First-principles data

crystal  space group  case  theory  remark  result
yttrium oxycyanamide (Y2O2(CN2))  P-3m1  evaluated at temperature T = 300 K  DFT-r2SCAN  -  frequency below which phonons contribute 50% of κ_L in 100 nm grains 118 cm⁻¹; frequency below which phonons contribute 90% of κ_L in 100 nm grains 210 cm⁻¹
Ba4NiSbO8  Cmmm  -  r²SCAN+U  without LO-TO splitting  top zone-centre optical mode 667 cm⁻¹
Mg3FeAl9Si5  P-62m  -  DFT-r2SCAN  -  root-mean-square Fermi velocity 0.51 ×10⁶ m/s; logarithmic average phonon frequency ω_log 21 meV; α²F(ω)/ω-weighted RMS phonon energy 26 meV; electron-phonon coupling constant λ times mean square phonon energy 310 meV²; phonon energy at which the cumulative electron-phonon coupling λ(ω) reaches half its total 22 meV; high-energy cut-off of the phonon spectrum 52 meV
SrPtTeO6  P312  -  DFT-r2SCAN  -  electron polaron coupling constant α 4.09; electron-polaron binding energy E_b 206 meV; electron polaron effective mass 7.4 m_e; hole Fröhlich coupling constant 4.58; E_bind of the hole polaron 239 meV; h⁺ polaron eff. mass 13 m_e
orthorhombic Eu2TiO5  -  evaluated at temperature T = 300 K  DFT-r2SCAN  -  wavenumber below which vibrational modes carry 50% of the heat current 48 cm⁻¹; wavenumber below which vibrational modes carry 90% of the heat current 159 cm⁻¹
GaAlSe3  Cc  -  r²SCAN+rVV10  -  largest phonon frequency in the Brillouin zone 430 cm⁻¹; frequency of the highest longitudinal optical (LO) mode at the Γ point 430 cm⁻¹; average phonon frequency 187 cm⁻¹; Debye temp. (from avg. phonon frequency) 358 K; width of the widest forbidden frequency range between phonon bands 34 cm⁻¹; ZPE 34.7 meV per atom
h-terbium indate  -  -  DFT-r2SCAN  signs depend on the cell's orientation  nonlinear optical coefficient d31 -0.80 pm/V; nonlinear optical coefficient d33 0.55 pm/V
KTaB2O6  Pmn2_1  p-type conduction  r²SCAN with spin–orbit coupling  -  thermoelectric power at 900 K and a carrier density of 1e+18 cm⁻³ 801 μV/K; thermoelectric power at 900 K and a carrier density of 1e+19 cm⁻³ 603 μV/K; thermoelectric power at 900 K and a carrier density of 1e+20 cm⁻³ 404 μV/K; thermoelectric power at 900 K and a carrier density of 1e+21 cm⁻³ 205 μV/K